Calculated properties

Hf2Zr3Ga3 (P6_3/mcm) / DFT-r2SCAN / calculated Eg^SOC: 0.00 eV